Calculated properties

rutile SnO2 [P42/mnm], Cr on Sn's site, charge 0, spin 1, about D2h symmetry, nucleus: Cr with 6 O at 1.93 to 1.96 Å, part of the defect and with the most spin by DD-PBE0 on HSE06 geometries (remark: transition-metal guests' couplings missed their lab check; the orbital term is left out, and may be large) → isotropic ⁵³Cr hyperfine coupling a 29.4 MHz, axial ⁵³Cr hyperfine coupling b (A∥ = a + 2b) -9.52 MHz
rutile (TiO2), substitutional Cr impurity at the Ti site, charge 0, spin 1, about C2 symmetry, nucleus: Cr with 6 O at 1.76 to 2.08 Å, part of the defect and with the most spin by DD-PBE0 on HSE06 geometries (remark: transition-metal guests' couplings missed their lab check; the orbital term is left out, and may be large) → isotropic ⁵³Cr hyperfine coupling a 27.8 MHz, axial ⁵³Cr hyperfine coupling b (A∥ = a + 2b) -9.39 MHz